Relaxed structures from a DFT study of the reaction AsH3(g) → AsH2* + H* (dissociative adsorption; AsH2 goes to the Al rest atom and H to the Al adatom) at an adatom and the nearest rest atom (bare Al and bare Al) on clean AlN(0001)-2×2 with Al adatoms

They can include metastable forms, forms that only their symmetry keeps from distorting, and reference structures, such as a clean host or a free molecule. Many lattices were held, and may come from another functional. Learned potentials proposed many of the starting structures, and made any amorphous part.

A slab (51 Al, 1 As, 3 B, 9 F, 12 H and 48 N atoms), relaxed in r2SCAN+rVV10 with the first 45 atoms held:
124
Lattice="10.7519 0 0 -5.3759 9.3114 0 0 0 27.5" pbc="T T F"
F 3.006 1.156 6
F 8.248 2.026 6
F -0.502 3.026 6
F -2.37 4.259 6
F 2.872 5.129 6
F 4.874 6.13 6
F 3.006 7.363 6
F -2.504 8.233 6
F -0.502 9.234 6
B 3.584 0 6.457
B -1.792 3.104 6.457
B 3.584 6.208 6.457
H 8.96 0 6.987
H 0.896 1.552 6.987
H 6.272 1.552 6.987
H 3.584 3.104 6.987
H 0.896 4.656 6.987
H 6.272 4.656 6.987
H -1.792 6.208 6.987
H -4.48 7.76 6.987
H 0.896 7.76 6.987
N 3.584 0 7.997
N 8.96 0 7.997
N 0.896 1.552 7.997
N 6.272 1.552 7.997
N -1.792 3.104 7.997
N 3.584 3.104 7.997
N 0.896 4.656 7.997
N 6.272 4.656 7.997
N -1.792 6.208 7.997
N 3.584 6.208 7.997
N -4.48 7.76 7.997
N 0.896 7.76 7.997
Al 1.792 0 8.585
Al 7.168 0 8.585
Al -0.896 1.552 8.585
Al 4.48 1.552 8.585
Al 1.792 3.104 8.585
Al 7.168 3.104 8.585
Al -0.896 4.656 8.585
Al 4.48 4.656 8.585
Al -3.584 6.208 8.585
Al 1.792 6.208 8.585
Al -0.896 7.76 8.585
Al 4.48 7.76 8.585
N 1.783 0.004 10.469
N -0.887 1.546 10.468
N 4.484 1.559 10.472
N 1.791 3.1 10.462
N 7.161 3.107 10.471
N 4.487 4.648 10.47
N -0.892 4.662 10.471
N 1.783 6.209 10.47
N 7.166 6.206 10.464
N -0.888 7.754 10.471
N 4.484 7.767 10.471
N 1.792 9.309 10.464
Al 8.964 0.005 11.091
Al 0.896 1.551 11.109
Al 6.274 1.553 11.086
Al -1.79 3.099 11.073
Al 3.581 3.105 11.09
Al 0.899 4.654 11.09
Al 6.272 4.654 11.102
Al -1.791 6.21 11.087
Al 3.583 6.205 11.068
Al -4.477 7.765 11.09
Al 0.896 7.758 11.102
Al -1.796 9.31 11.072
N 3.582 6.2 12.949
N 8.961 0.009 12.964
N 6.28 1.55 12.959
N 0.898 1.553 13.001
N 3.575 3.106 12.964
N 8.962 3.095 12.954
N 0.905 4.649 12.962
N 6.274 4.656 12.999
N -1.797 6.214 12.959
N -4.471 7.763 12.963
N 0.898 7.76 13
N -1.8 9.307 12.954
Al 7.181 0.013 13.588
Al 4.48 1.549 13.555
Al 9.852 1.553 13.613
Al 1.795 3.107 13.618
Al 7.182 3.089 13.583
Al -0.895 4.654 13.556
Al 4.463 4.652 13.582
Al -3.578 6.224 13.588
Al 1.802 6.189 13.581
Al -0.913 7.763 13.582
Al 4.48 7.757 13.555
Al -3.58 9.307 13.612
N 4.489 1.548 15.39
N -0.897 4.662 15.39
N 4.477 7.752 15.39
N 7.18 0.008 15.486
N 9.85 1.552 15.512
N 1.799 3.11 15.513
N 7.182 3.094 15.482
N 4.469 4.648 15.482
N -3.581 6.219 15.485
N 1.798 6.193 15.481
N -0.907 7.763 15.48
N -3.577 9.301 15.51
Al 6.274 4.653 15.931
Al 0.897 7.757 15.927
Al 3.603 0.023 16.145
Al 0.899 1.549 16.082
Al 6.262 1.552 16.137
Al -1.775 3.132 16.148
Al 3.605 3.074 16.15
Al 0.868 4.657 16.146
Al -1.785 6.196 16.137
Al 3.593 6.216 16.135
Al 6.241 7.756 16.147
Al 3.6 9.284 16.148
Al 4.539 1.545 17.954
Al -0.918 4.705 17.954
Al 4.451 7.71 17.953
As 0.901 1.543 18.628
H 1.551 0.377 19.327
H -0.434 1.558 19.327
H 1.58 2.688 19.336

A slab (51 Al, 1 As, 3 B, 9 F, 12 H and 48 N atoms), relaxed in r2SCAN+rVV10 with the first 45 atoms held:
124
Lattice="10.7519 0 0 -5.3759 9.3114 0 0 0 27.5" pbc="T T F"
F 3.006 1.156 6
F 8.248 2.026 6
F -0.502 3.026 6
F -2.37 4.259 6
F 2.872 5.129 6
F 4.874 6.13 6
F 3.006 7.363 6
F -2.504 8.233 6
F -0.502 9.234 6
B 3.584 0 6.457
B -1.792 3.104 6.457
B 3.584 6.208 6.457
H 8.96 0 6.987
H 0.896 1.552 6.987
H 6.272 1.552 6.987
H 3.584 3.104 6.987
H 0.896 4.656 6.987
H 6.272 4.656 6.987
H -1.792 6.208 6.987
H -4.48 7.76 6.987
H 0.896 7.76 6.987
N 3.584 0 7.997
N 8.96 0 7.997
N 0.896 1.552 7.997
N 6.272 1.552 7.997
N -1.792 3.104 7.997
N 3.584 3.104 7.997
N 0.896 4.656 7.997
N 6.272 4.656 7.997
N -1.792 6.208 7.997
N 3.584 6.208 7.997
N -4.48 7.76 7.997
N 0.896 7.76 7.997
Al 1.792 0 8.585
Al 7.168 0 8.585
Al -0.896 1.552 8.585
Al 4.48 1.552 8.585
Al 1.792 3.104 8.585
Al 7.168 3.104 8.585
Al -0.896 4.656 8.585
Al 4.48 4.656 8.585
Al -3.584 6.208 8.585
Al 1.792 6.208 8.585
Al -0.896 7.76 8.585
Al 4.48 7.76 8.585
N 1.781 0.005 10.466
N -0.892 1.546 10.469
N 4.486 1.559 10.474
N 1.789 3.1 10.458
N 7.162 3.108 10.472
N 4.49 4.648 10.47
N -0.894 4.658 10.472
N 1.783 6.209 10.47
N 7.164 6.206 10.465
N -0.886 7.755 10.472
N 4.481 7.771 10.472
N 1.794 9.309 10.464
Al 8.963 0.009 11.102
Al 0.89 1.552 11.104
Al 6.281 1.555 11.086
Al 3.578 3.108 11.087
Al 8.96 3.096 11.085
Al 0.897 4.653 11.087
Al 6.273 4.652 11.108
Al -1.791 6.208 11.081
Al 3.586 6.206 11.065
Al -4.481 7.766 11.087
Al 0.901 7.76 11.102
Al -1.8 9.309 11.069
N -1.795 6.214 12.95
N 3.587 6.199 12.944
N 8.959 0.015 12.982
N 0.886 1.556 12.989
N 6.292 1.553 12.957
N 3.57 3.11 12.958
N 8.957 3.09 12.973
N 0.899 4.648 12.956
N 6.278 4.653 13.012
N -4.478 7.768 12.958
N 0.908 7.763 13.002
N -1.806 9.306 12.954
Al 4.488 1.556 13.518
Al 1.774 0.007 13.603
Al 7.181 0.02 13.61
Al 1.781 3.102 13.616
Al 7.182 3.085 13.611
Al -0.899 4.654 13.558
Al 4.461 4.653 13.584
Al -3.575 6.236 13.577
Al 1.808 6.181 13.571
Al -0.906 7.756 13.559
Al 4.475 7.757 13.562
Al -0.892 1.555 13.651
N 4.507 1.543 15.348
N -0.915 4.668 15.387
N 4.469 7.753 15.392
N 1.786 0.009 15.497
N 7.162 0.012 15.531
N 1.777 3.109 15.495
N 7.155 3.09 15.54
N 4.474 4.642 15.484
N -3.575 6.246 15.467
N 1.811 6.176 15.464
N -0.893 7.767 15.461
N -0.895 1.556 15.559
Al 6.278 4.692 15.903
Al 0.912 7.724 15.903
Al 3.595 0.035 15.957
Al 3.579 3.063 16.116
Al 0.858 4.652 16.139
Al -1.787 6.205 16.141
Al 6.235 7.774 16.148
Al 6.21 1.548 16.171
Al 0.913 1.562 16.221
Al -1.771 3.138 16.187
Al 3.599 6.212 16.155
Al 3.606 9.284 16.184
H 3.828 0.112 17.587
Al -0.902 4.732 17.963
Al 4.478 7.719 17.976
Al 4.281 1.717 18.159
As 1.756 1.627 18.696
H 1.452 3.046 19.101
H 0.824 0.929 19.692

A slab (51 Al, 1 As, 3 B, 9 F, 12 H and 48 N atoms), relaxed in r2SCAN+rVV10 with the first 45 atoms held:
124
Lattice="10.7519 0 0 -5.3759 9.3114 0 0 0 27.5" pbc="T T F"
F 3.006 1.156 6
F 8.248 2.026 6
F -0.502 3.026 6
F -2.37 4.259 6
F 2.872 5.129 6
F 4.874 6.13 6
F 3.006 7.363 6
F -2.504 8.233 6
F -0.502 9.234 6
B 3.584 0 6.457
B -1.792 3.104 6.457
B 3.584 6.208 6.457
H 8.96 0 6.987
H 0.896 1.552 6.987
H 6.272 1.552 6.987
H 3.584 3.104 6.987
H 0.896 4.656 6.987
H 6.272 4.656 6.987
H -1.792 6.208 6.987
H -4.48 7.76 6.987
H 0.896 7.76 6.987
N 3.584 0 7.997
N 8.96 0 7.997
N 0.896 1.552 7.997
N 6.272 1.552 7.997
N -1.792 3.104 7.997
N 3.584 3.104 7.997
N 0.896 4.656 7.997
N 6.272 4.656 7.997
N -1.792 6.208 7.997
N 3.584 6.208 7.997
N -4.48 7.76 7.997
N 0.896 7.76 7.997
Al 1.792 0 8.585
Al 7.168 0 8.585
Al -0.896 1.552 8.585
Al 4.48 1.552 8.585
Al 1.792 3.104 8.585
Al 7.168 3.104 8.585
Al -0.896 4.656 8.585
Al 4.48 4.656 8.585
Al -3.584 6.208 8.585
Al 1.792 6.208 8.585
Al -0.896 7.76 8.585
Al 4.48 7.76 8.585
N 1.782 0.004 10.468
N -0.887 1.546 10.468
N 4.483 1.559 10.472
N 1.79 3.1 10.461
N 7.16 3.107 10.471
N 4.487 4.648 10.471
N -0.892 4.662 10.471
N 1.782 6.21 10.471
N 7.165 6.206 10.464
N -0.889 7.754 10.471
N 4.484 7.767 10.471
N 1.792 9.309 10.464
Al 8.964 0.006 11.091
Al 0.896 1.551 11.11
Al 6.274 1.553 11.087
Al 3.581 3.106 11.091
Al 8.961 3.099 11.073
Al 0.899 4.654 11.09
Al 6.271 4.654 11.103
Al -1.791 6.21 11.087
Al 3.583 6.206 11.069
Al -4.477 7.765 11.091
Al 0.896 7.758 11.104
Al -1.797 9.31 11.072
N 8.96 0.009 12.964
N 0.897 1.553 13.002
N 6.28 1.55 12.96
N 3.574 3.108 12.964
N 8.961 3.094 12.955
N 0.904 4.649 12.964
N 6.273 4.657 13.003
N -1.797 6.214 12.959
N 3.58 6.201 12.95
N -4.472 7.764 12.965
N 0.897 7.761 13.004
N -1.801 9.308 12.955
Al 7.18 0.014 13.59
Al 4.478 1.55 13.557
Al 9.851 1.553 13.616
Al 1.794 3.108 13.621
Al 7.181 3.089 13.584
Al -0.896 4.653 13.557
Al 4.461 4.654 13.584
Al -3.578 6.225 13.59
Al 1.8 6.19 13.585
Al -0.915 7.764 13.584
Al 4.48 7.758 13.558
Al -3.58 9.308 13.616
N 4.486 1.551 15.392
N -0.9 4.661 15.392
N 4.476 7.753 15.393
N 7.179 0.008 15.488
N 9.846 1.552 15.513
N 1.796 3.111 15.517
N 7.18 3.095 15.484
N 4.467 4.651 15.483
N -3.582 6.221 15.488
N 1.794 6.193 15.485
N -0.91 7.765 15.484
N -3.579 9.304 15.513
Al 6.271 4.655 15.926
Al 0.895 7.759 15.927
Al 0.895 1.551 16.087
Al 6.258 1.552 16.139
Al -1.785 6.196 16.139
Al 3.591 6.218 16.139
Al 3.601 0.026 16.154
Al -1.777 3.132 16.153
Al 3.601 3.077 16.152
Al 0.863 4.657 16.154
Al 6.24 7.758 16.154
Al 3.599 9.283 16.154
Al 4.54 1.554 17.96
Al -0.926 4.708 17.961
Al 4.45 7.707 17.96
As 0.892 1.553 18.633
H 1.558 0.397 19.334
H -0.443 1.553 19.333
H 1.561 2.708 19.333

A slab (51 Al, 1 As, 3 B, 9 F, 12 H and 48 N atoms), relaxed in r2SCAN+rVV10 with the first 45 atoms held:
124
Lattice="10.7519 0 0 -5.3759 9.3114 0 0 0 27.5" pbc="T T F"
F 3.006 1.156 6
F 8.248 2.026 6
F -0.502 3.026 6
F -2.37 4.259 6
F 2.872 5.129 6
F 4.874 6.13 6
F 3.006 7.363 6
F -2.504 8.233 6
F -0.502 9.234 6
B 3.584 0 6.457
B -1.792 3.104 6.457
B 3.584 6.208 6.457
H 8.96 0 6.987
H 0.896 1.552 6.987
H 6.272 1.552 6.987
H 3.584 3.104 6.987
H 0.896 4.656 6.987
H 6.272 4.656 6.987
H -1.792 6.208 6.987
H -4.48 7.76 6.987
H 0.896 7.76 6.987
N 3.584 0 7.997
N 8.96 0 7.997
N 0.896 1.552 7.997
N 6.272 1.552 7.997
N -1.792 3.104 7.997
N 3.584 3.104 7.997
N 0.896 4.656 7.997
N 6.272 4.656 7.997
N -1.792 6.208 7.997
N 3.584 6.208 7.997
N -4.48 7.76 7.997
N 0.896 7.76 7.997
Al 1.792 0 8.585
Al 7.168 0 8.585
Al -0.896 1.552 8.585
Al 4.48 1.552 8.585
Al 1.792 3.104 8.585
Al 7.168 3.104 8.585
Al -0.896 4.656 8.585
Al 4.48 4.656 8.585
Al -3.584 6.208 8.585
Al 1.792 6.208 8.585
Al -0.896 7.76 8.585
Al 4.48 7.76 8.585
N 1.78 0.004 10.468
N -0.889 1.546 10.473
N 4.484 1.559 10.469
N 1.788 3.101 10.462
N 7.16 3.11 10.468
N -0.892 4.663 10.472
N 4.489 4.652 10.468
N 1.783 6.212 10.473
N 7.167 6.206 10.465
N -0.887 7.751 10.469
N 4.483 7.767 10.472
N 1.791 9.306 10.462
Al 8.96 0.003 11.093
Al 0.895 1.551 11.108
Al 6.279 1.554 11.082
Al 3.583 3.111 11.081
Al 8.958 3.103 11.073
Al 0.898 4.658 11.091
Al 6.271 4.655 11.108
Al -1.791 6.211 11.092
Al 3.583 6.206 11.073
Al -4.479 7.762 11.091
Al 0.895 7.759 11.11
Al -1.796 9.306 11.061
N 6.288 1.552 12.947
N 3.576 3.116 12.946
N -1.8 9.299 12.936
N 8.954 0.007 12.967
N 0.898 1.554 13.01
N 8.956 3.099 12.957
N 0.904 4.655 12.965
N 6.272 4.657 13.011
N -1.796 6.216 12.967
N 3.581 6.202 12.956
N -4.473 7.76 12.966
N 0.896 7.764 13.015
Al 4.48 1.55 13.518
Al 7.174 0.022 13.606
Al 9.839 1.555 13.596
Al 1.806 3.119 13.602
Al 7.176 3.086 13.596
Al -0.896 4.655 13.564
Al 4.459 4.653 13.597
Al -3.576 6.223 13.6
Al 1.803 6.193 13.595
Al -0.918 7.768 13.599
Al 4.479 7.758 13.565
Al -3.57 9.298 13.595
N 4.483 1.547 15.325
N -0.896 4.657 15.4
N 4.478 7.76 15.4
N 7.166 0.024 15.512
N 9.842 1.553 15.499
N 1.809 3.115 15.502
N 7.171 3.087 15.501
N 4.461 4.647 15.499
N -3.577 6.22 15.502
N 1.799 6.196 15.497
N -0.917 7.774 15.507
N -3.57 9.301 15.499
Al 0.9 1.553 15.934
Al 6.267 4.653 15.931
Al 0.893 7.762 15.926
Al 3.614 0.074 16.169
Al 6.193 1.562 16.169
Al 3.624 3.034 16.176
Al -1.782 3.128 16.16
Al 0.873 4.651 16.16
Al -1.776 6.19 16.162
Al 3.6 6.225 16.16
Al 6.247 7.765 16.16
Al 3.593 9.29 16.163
Al -0.894 4.657 17.974
Al 4.478 7.76 17.974
Al 4.477 1.554 18.071
As 4.077 2.114 20.501
H 2.635 2.297 20.895
H 4.575 3.452 20.978
H 4.501 1.317 21.717

A slab (51 Al, 1 As, 3 B, 9 F, 12 H and 48 N atoms), relaxed in r2SCAN+rVV10 with the first 45 atoms held:
124
Lattice="10.7519 0 0 -5.3759 9.3114 0 0 0 27.5" pbc="T T F"
F 3.006 1.156 6
F 8.248 2.026 6
F -0.502 3.026 6
F -2.37 4.259 6
F 2.872 5.129 6
F 4.874 6.13 6
F 3.006 7.363 6
F -2.504 8.233 6
F -0.502 9.234 6
B 3.584 0 6.457
B -1.792 3.104 6.457
B 3.584 6.208 6.457
H 8.96 0 6.987
H 0.896 1.552 6.987
H 6.272 1.552 6.987
H 3.584 3.104 6.987
H 0.896 4.656 6.987
H 6.272 4.656 6.987
H -1.792 6.208 6.987
H -4.48 7.76 6.987
H 0.896 7.76 6.987
N 3.584 0 7.997
N 8.96 0 7.997
N 0.896 1.552 7.997
N 6.272 1.552 7.997
N -1.792 3.104 7.997
N 3.584 3.104 7.997
N 0.896 4.656 7.997
N 6.272 4.656 7.997
N -1.792 6.208 7.997
N 3.584 6.208 7.997
N -4.48 7.76 7.997
N 0.896 7.76 7.997
Al 1.792 0 8.585
Al 7.168 0 8.585
Al -0.896 1.552 8.585
Al 4.48 1.552 8.585
Al 1.792 3.104 8.585
Al 7.168 3.104 8.585
Al -0.896 4.656 8.585
Al 4.48 4.656 8.585
Al -3.584 6.208 8.585
Al 1.792 6.208 8.585
Al -0.896 7.76 8.585
Al 4.48 7.76 8.585
N 1.78 0.004 10.468
N -0.889 1.546 10.472
N 4.484 1.56 10.469
N 1.788 3.102 10.462
N 7.16 3.11 10.468
N -0.893 4.663 10.472
N 4.489 4.652 10.469
N 1.783 6.211 10.473
N 7.166 6.205 10.466
N -0.887 7.751 10.468
N 4.483 7.767 10.472
N 1.791 9.306 10.462
Al 8.96 0.003 11.092
Al 0.895 1.551 11.108
Al 6.279 1.554 11.082
Al 3.583 3.111 11.082
Al 8.958 3.103 11.074
Al 0.898 4.658 11.091
Al 6.271 4.655 11.109
Al -1.791 6.211 11.092
Al 3.584 6.206 11.074
Al -4.478 7.762 11.09
Al 0.895 7.758 11.11
Al -1.795 9.306 11.061
N 6.289 1.551 12.948
N 3.575 3.117 12.947
N -1.799 9.3 12.936
N 8.955 0.006 12.966
N 0.897 1.554 13.009
N 8.956 3.1 12.957
N 0.904 4.655 12.965
N 6.272 4.656 13.013
N -1.796 6.216 12.966
N 3.581 6.201 12.957
N -4.473 7.76 12.965
N 0.896 7.763 13.014
Al 4.48 1.551 13.52
Al 7.175 0.02 13.603
Al 9.839 1.555 13.595
Al 1.805 3.119 13.601
Al 7.176 3.085 13.598
Al -0.896 4.656 13.564
Al 4.458 4.652 13.599
Al -3.576 6.224 13.6
Al 1.802 6.193 13.595
Al -0.918 7.768 13.599
Al 4.479 7.758 13.565
Al -3.569 9.298 13.595
N 4.486 1.552 15.327
N -0.896 4.658 15.4
N 4.479 7.759 15.4
N 7.169 0.021 15.509
N 9.841 1.553 15.498
N 1.807 3.115 15.502
N 7.17 3.085 15.505
N 4.46 4.644 15.504
N -3.577 6.221 15.502
N 1.8 6.196 15.498
N -0.916 7.774 15.505
N -3.568 9.301 15.498
Al 0.9 1.551 15.932
Al 6.269 4.654 15.928
Al 0.893 7.762 15.928
Al 3.617 0.075 16.176
Al 6.197 1.554 16.167
Al 3.618 3.032 16.175
Al -1.782 3.128 16.161
Al 0.872 4.651 16.16
Al -1.776 6.192 16.162
Al 3.6 6.226 16.162
Al 6.248 7.766 16.16
Al 3.594 9.289 16.162
Al -0.894 4.657 17.975
Al 4.479 7.761 17.975
Al 4.488 1.555 18.071
As 3.892 1.604 20.525
H 2.408 1.635 20.76
H 4.25 2.754 21.437
H 4.216 0.498 21.502

A slab (51 Al, 1 As, 3 B, 9 F, 12 H and 48 N atoms), relaxed in r2SCAN+rVV10 with the first 45 atoms held:
124
Lattice="10.7519 0 0 -5.3759 9.3114 0 0 0 27.5" pbc="T T F"
F 3.006 1.156 6
F 8.248 2.026 6
F -0.502 3.026 6
F -2.37 4.259 6
F 2.872 5.129 6
F 4.874 6.13 6
F 3.006 7.363 6
F -2.504 8.233 6
F -0.502 9.234 6
B 3.584 0 6.457
B -1.792 3.104 6.457
B 3.584 6.208 6.457
H 8.96 0 6.987
H 0.896 1.552 6.987
H 6.272 1.552 6.987
H 3.584 3.104 6.987
H 0.896 4.656 6.987
H 6.272 4.656 6.987
H -1.792 6.208 6.987
H -4.48 7.76 6.987
H 0.896 7.76 6.987
N 3.584 0 7.997
N 8.96 0 7.997
N 0.896 1.552 7.997
N 6.272 1.552 7.997
N -1.792 3.104 7.997
N 3.584 3.104 7.997
N 0.896 4.656 7.997
N 6.272 4.656 7.997
N -1.792 6.208 7.997
N 3.584 6.208 7.997
N -4.48 7.76 7.997
N 0.896 7.76 7.997
Al 1.792 0 8.585
Al 7.168 0 8.585
Al -0.896 1.552 8.585
Al 4.48 1.552 8.585
Al 1.792 3.104 8.585
Al 7.168 3.104 8.585
Al -0.896 4.656 8.585
Al 4.48 4.656 8.585
Al -3.584 6.208 8.585
Al 1.792 6.208 8.585
Al -0.896 7.76 8.585
Al 4.48 7.76 8.585
N 1.788 0 10.471
N -0.887 1.542 10.461
N 4.482 1.554 10.48
N 1.794 3.096 10.458
N 7.154 3.106 10.471
N 4.489 4.645 10.474
N -0.895 4.664 10.468
N 1.783 6.212 10.468
N 7.162 6.206 10.463
N -0.888 7.761 10.471
N 4.488 7.766 10.471
N 1.79 9.309 10.468
Al 8.965 0.003 11.089
Al 0.895 1.545 11.101
Al 6.272 1.554 11.095
Al 3.583 3.102 11.095
Al 8.958 3.093 11.061
Al 0.902 4.651 11.076
Al 6.274 4.656 11.112
Al -1.795 6.219 11.076
Al 3.585 6.205 11.065
Al -4.475 7.765 11.099
Al 0.893 7.757 11.106
Al -1.797 9.309 11.093
N 8.956 3.084 12.934
N 0.907 4.641 12.936
N -1.802 6.235 12.936
N 3.583 6.196 12.943
N 8.959 0.001 12.958
N 0.892 1.545 12.982
N 6.279 1.551 12.976
N 3.579 3.102 12.975
N 6.282 4.663 13.022
N -4.468 7.768 12.977
N 0.894 7.753 13.01
N -1.801 9.307 12.998
Al -0.905 4.661 13.495
Al 1.773 0.01 13.643
Al 7.187 0.006 13.584
Al 9.855 1.549 13.612
Al 4.484 1.554 13.578
Al 1.777 3.094 13.604
Al 7.195 3.09 13.595
Al 4.461 4.657 13.581
Al -3.559 6.239 13.609
Al 1.802 6.171 13.572
Al -0.912 7.747 13.608
Al 4.479 7.752 13.559
N -0.931 4.696 15.292
N 4.495 1.544 15.447
N 4.48 7.733 15.387
N 9.842 1.541 15.488
N 1.774 3.091 15.476
N 7.181 3.095 15.51
N 4.472 4.642 15.489
N -3.551 6.235 15.519
N 1.799 6.158 15.463
N -0.891 7.753 15.547
N 1.81 9.302 15.484
N 1.782 0.018 15.56
Al 6.284 4.676 15.877
Al 0.937 7.721 15.903
Al 3.582 0.011 16.051
Al 6.305 1.528 16.12
Al 3.537 3.102 16.088
Al -1.717 3.161 16.143
Al 0.803 4.626 16.118
Al 3.622 9.281 16.146
Al 0.846 1.591 16.23
Al -1.74 6.115 16.228
Al 3.583 6.215 16.157
Al 6.233 7.761 16.185
H 3.731 0.277 17.74
Al 4.591 1.799 17.982
Al 4.439 7.735 17.977
Al -0.689 4.355 18.118
As 0.593 2.174 18.753
H 1.968 2.061 19.431
H -0.029 0.971 19.457

A slab (51 Al, 1 As, 3 B, 9 F, 12 H and 48 N atoms), relaxed in r2SCAN+rVV10 with the first 45 atoms held:
124
Lattice="10.7519 0 0 -5.3759 9.3114 0 0 0 27.5" pbc="T T F"
F 3.006 1.156 6
F 8.248 2.026 6
F -0.502 3.026 6
F -2.37 4.259 6
F 2.872 5.129 6
F 4.874 6.13 6
F 3.006 7.363 6
F -2.504 8.233 6
F -0.502 9.234 6
B 3.584 0 6.457
B -1.792 3.104 6.457
B 3.584 6.208 6.457
H 8.96 0 6.987
H 0.896 1.552 6.987
H 6.272 1.552 6.987
H 3.584 3.104 6.987
H 0.896 4.656 6.987
H 6.272 4.656 6.987
H -1.792 6.208 6.987
H -4.48 7.76 6.987
H 0.896 7.76 6.987
N 3.584 0 7.997
N 8.96 0 7.997
N 0.896 1.552 7.997
N 6.272 1.552 7.997
N -1.792 3.104 7.997
N 3.584 3.104 7.997
N 0.896 4.656 7.997
N 6.272 4.656 7.997
N -1.792 6.208 7.997
N 3.584 6.208 7.997
N -4.48 7.76 7.997
N 0.896 7.76 7.997
Al 1.792 0 8.585
Al 7.168 0 8.585
Al -0.896 1.552 8.585
Al 4.48 1.552 8.585
Al 1.792 3.104 8.585
Al 7.168 3.104 8.585
Al -0.896 4.656 8.585
Al 4.48 4.656 8.585
Al -3.584 6.208 8.585
Al 1.792 6.208 8.585
Al -0.896 7.76 8.585
Al 4.48 7.76 8.585
N 1.788 0 10.471
N -0.887 1.542 10.461
N 4.482 1.555 10.479
N 1.794 3.097 10.457
N 7.154 3.106 10.471
N 4.489 4.645 10.474
N -0.895 4.664 10.468
N 1.783 6.212 10.467
N 7.162 6.206 10.463
N -0.888 7.761 10.471
N 4.488 7.766 10.471
N 1.79 9.309 10.468
Al 8.965 0.003 11.089
Al 0.895 1.546 11.101
Al 6.272 1.553 11.094
Al 3.583 3.102 11.095
Al 8.958 3.093 11.06
Al 0.903 4.652 11.076
Al 6.274 4.657 11.111
Al -1.795 6.22 11.076
Al 3.585 6.205 11.064
Al -4.475 7.766 11.099
Al 0.894 7.757 11.106
Al -1.797 9.309 11.093
N 8.956 3.085 12.933
N 0.908 4.641 12.936
N -1.801 6.235 12.936
N 3.583 6.197 12.943
N 8.959 0.002 12.958
N 0.892 1.545 12.982
N 6.279 1.551 12.975
N 3.579 3.102 12.974
N 6.282 4.664 13.021
N -4.468 7.769 12.977
N 0.894 7.753 13.01
N -1.801 9.308 12.997
Al -0.904 4.662 13.495
Al 1.774 0.011 13.643
Al 7.187 0.005 13.583
Al 9.855 1.55 13.611
Al 4.484 1.555 13.577
Al 1.777 3.094 13.605
Al 7.195 3.09 13.592
Al 4.461 4.658 13.58
Al -3.559 6.24 13.608
Al 1.802 6.171 13.574
Al -0.912 7.748 13.608
Al 4.479 7.753 13.559
N -0.928 4.698 15.293
N 4.495 1.546 15.446
N 4.481 7.733 15.387
N 9.841 1.542 15.487
N 1.775 3.09 15.477
N 7.18 3.096 15.505
N 4.471 4.643 15.488
N -3.55 6.235 15.519
N 1.8 6.158 15.466
N -0.891 7.755 15.546
N 1.811 9.301 15.483
N 1.783 0.019 15.559
Al 6.284 4.676 15.871
Al 0.936 7.722 15.904
Al 3.582 0.012 16.051
Al 6.306 1.528 16.116
Al 3.538 3.104 16.087
Al -1.719 3.163 16.139
Al 0.804 4.624 16.123
Al 3.623 9.281 16.147
Al 0.845 1.59 16.23
Al -1.739 6.117 16.227
Al 3.584 6.216 16.159
Al 6.234 7.762 16.185
H 3.733 0.282 17.739
Al 4.597 1.803 17.98
Al 4.441 7.737 17.979
Al -0.703 4.356 18.116
As 0.584 2.17 18.752
H 1.973 2.123 19.403
H 0.031 0.942 19.476
